First-principles data

Calculations on Cs2Mg2Te3 [C2/m] with r2SCAN+rVV10 yield a minimum magnesium–tellurium bond distance d_min of 2.69 Å and a minimum cesium–tellurium bond distance d_min of 3.70 Å. With r2SCAN, we obtain for La2IrAg [Pnma] an average QTAIM atomic volume of La of 24.2 Å³, an average QTAIM atomic volume of Ir of 30.0 Å³ and an average QTAIM atomic volume of Ag of 30.0 Å³. With r2SCAN, we obtain for hexagonal BaIn2Sn2Sr [P6_3/mmc] a real part of the dielectric constant at a wavelength of 633 nm of 11 and an Im(ε) at 633 nm of 21. Calculations on orthorhombic HO3Sb [Fdd2] with HSE06 yield a calculated bandgap energy of 3.16 eV. Calculations on tetragonal AlAsHf4 [I422] with r2SCAN yield an average QTAIM atomic volume of Hf of 18.6 Å³, an average QTAIM atomic volume of Al of 18.0 Å³ and an average QTAIM atomic volume of As of 23.8 Å³. With r2SCAN, we obtain for WFe14Al [P4/mmm] a density of states at the Fermi energy including spin-orbit interaction of 0.52 per eV per atom and a cohesion energy calculated with SO coupling of 4.74 eV atom⁻¹. Calculations on monoclinic palladium pyrophosphate [C2/c] with r2SCAN yield an average net Bader charge per Pd atom of 1.07 e, an average net Bader charge per P atom of 3.86 e and an average net Bader charge per O atom of -1.41 e. Calculations on Sr4EuCl10 [I4/mmm] with r2SCAN+rVV10 yield a magnetic polarization J of 0.20 T.